Simulation summary

According to GGA-PBEsol, Ta3NbNi2 (Amm2) has a mean atomic volume of 15.1 Å3/atom.

At the GGA-PBEsol level, B3PAsSb (P3m1, #156) (under 8 GPa pressure) shows a mean atomic volume of 13.6 Å3/atom.

At the r2SCAN+rVV10 level, BaPb5Sr2Ta4O18 (P-6, #174) shows a mean atomic volume of 15.9 Å3/atom.

According to r2SCAN+SOC, AuCuAl2Te4 (I-42m, #121) has a mean atomic volume of 28.6 Å3/atom.

According to GGA-PBEsol, CdZn4O5 (C2/m, #12) has a mean atomic volume of 10.4 Å3/atom.

According to r2SCAN meta-GGA, Ag2GaBSe4 (I-4, #82) has a mean atomic volume of 22.0 Å3/atom.

At the rVV10 level, Ni5AsTe2 (I4/mmm, #139) shows a mean atomic volume of 17.0 Å3/atom.

At the PET-OMAD-S (machine-learned potential) level, BaLi2Se2 (I4/mmm, #139) shows a mean atomic volume of 22.4 Å3/atom.